formula	space group	case	method	remark	result	observed
InGa4Te7 (indium gallium telluride)	Pmn21, no. 31	-	r2SCAN	-	energy of formation -0.34 eV per atom	-
Nb8Pd intermetallic	Fmmm, no. 69	(0 0 1) slab, 6.9 Å thick layer	r2SCAN+SOC	-	density of states within about 0.2 eV of the Fermi level 1.258 states/eV per atom	-
ordered GaAs0.5Sb0.5	P1, no. 1	P(Sb) defect (site 3 of 4), substitution level 1/8	HSE06	-	calculated widest gap near the Fermi level 0.832 eV; calculated gap between filled and empty levels 0.832 eV	undoped GaAs0.5Sb0.5 (alloy, F-43m): band gap = 0.81 eV
AuIn intermetallic	P63/mmc, no. 194	(10-10) slab, 7.4 Å thick layer	r2SCAN	-	surface energy 0.67 J/m²	-
CaPb4S5 (calcium lead sulfide)	I4/m, no. 87	neutral V(S) defect (next to 1 Ca and 5 Pb), 30-atom supercell, elemental reference states	LDA	-	defect formation energy 2.66 eV	-
MnFeAs	F-43m	-	LDA	-	net moment 0.67 μB per atom	-
Nb2GaN (niobium gallium nitride)	P63/mmc, no. 194	(10-10) slab, 10.8 Å thick layer	HSE06	-	work function 4.06 eV	-
Ti4BN2	Cmcm	C substituting for B, 1 in 6	PBEsol	-	density of states within about 0.4 eV of the Fermi level 0.459 states/eV per atom	-
Ca2BN2F	Pnma, no. 62	(0 0 1) slab, 9.9 Å thick layer	r2SCAN	-	calculated smallest direct gap 2.977 eV	-
pyrochlore KNbO3	-	-	r2SCAN	-	calculated widest gap near the Fermi level 3.583 eV; calculated gap between filled and empty levels 3.583 eV	-
Ga2AlBAs4	R3m, no. 160	neutral V(Al) defect, 72-atom supercell, elemental reference states	PBEsol	doubtful	defect formation energy 2.50 eV	-
Mg4GaSn intermetallic	P4/mmm, no. 123	(1 0 1) slab, 7.6 Å thick layer	HISS	-	calculated band gap 0.00 eV	-
Zr4SnS8	R-3m	neutral Zr interstitial, 26-atom cell, from the pure elements	HSE06	doubtful: it includes the strain energy of another functional's geometry	defect formation energy -0.55 eV	-
Mg3Pd4Al2 intermetallic	P-3m1, no. 164	-	HSE06	-	density of states within about 0.4 eV of the Fermi level 0.318 states/eV per atom	-
PdTe2 (palladium telluride)	Pnma, no. 62	neutral V(Pd) defect, periodic cell with 24 atoms	r2SCAN+SOC	-	density of states within about 0.4 eV of the Fermi level 0.464 states/eV per atom	-
HfPd5Cu2 intermetallic	C2/m, no. 12	neutral V(Pd) defect (next to 4 Cu, 2 Hf and 6 Pd), 32-atom supercell, elemental reference states	PET-OMat-S (machine-learned potential)	-	defect formation energy 1.81 eV	-
ordered Cd0.25Zn0.75Te	Pmm2, no. 25	-	evGW0@PBEsol	-	calculated widest gap near the Fermi level 1.845 eV; calculated gap between filled and empty levels 1.845 eV	-
BaRh2Si2 (barium rhodium silicide)	P21/c, no. 14	(0 1 0) slab, 10.0 Å thick layer	PBEsol	-	calculated band gap 0.00 eV	-
Ag21Al2Sn intermetallic	Immm, no. 71	-	MACE-MPA-0 (machine-learned potential)	-	energy of formation -0.03 eV per atom	-
Ta3B2	P4/mbm	Ag substituting for Ta (6-fold site), 1 in 24	PBEsol	-	substitution energy 4.48 eV	-
AgAl7 intermetallic	Fm-3m, no. 225	Li(Ag) defect, substitution level 1/4	HSE06	doubtful: it includes the strain energy of another functional's geometry	substitution energy -0.40 eV	-
CsScS2 (cesium scandium sulfide)	P63/mmc, no. 194	(11-20) slab, 3.8 Å thick layer	PBEsol	-	surface energy 0.28 J/m²	-
TiNi3Al4 intermetallic	I4/mmm, no. 139	(1 0 0) slab, 7.7 Å thick layer	HSE06	-	net moment 0.29 μB per atom	-
CrWN2	Cm	Mo substituting for W, 1 in 8	PBEsol	-	substitution energy -0.28 eV	-
NaHgPS4	I-4, no. 82	(1 0 0) slab, 15.9 Å thick layer	PBEsol	-	mean distance to the nearest neighbour 2.210 Å; distance between the film's outermost nuclei 14.64 Å; shortest distance between two atoms 1.979 Å	-
Zr4InC2S	P-6m2, no. 187	neutral C(i) defect, 32-atom supercell, elemental reference states	PBEsol	-	defect formation energy 2.34 eV	-
Nb4VRu	Cmmm	-	OFR2	-	density of states within about 0.4 eV of the Fermi level 0.878 states/eV per atom	-
C16N8H48BrCl3	P1, no. 1	-	r2SCAN	-	bulk modulus 12 GPa	-
ZnTe (zinc telluride)	P6422, no. 181	(11-20) slab, 7.1 Å thick layer	HSE06	-	calculated smallest direct gap 1.327 eV	bulk ZnTe (cubic, F-43m): band gap = 2.25 eV (300 K)
V9Te7Se	P1, no. 1	-	PBEsol	-	volume 19.5 Å³ per atom	-
HgIn2PbI3Cl	Cm, no. 8	-	PET-OMat-S+D3(BJ) (machine-learned potential)	-	energy of formation -0.78 eV per atom	-
Mg2MnSe3 (magnesium manganese selenide)	Cm, no. 8	neutral V(Mg) defect, periodic cell with 30 atoms	BLYP	not the ground state	calculated widest gap near the Fermi level 1.174 eV; calculated gap between filled and empty levels 0.000 eV	-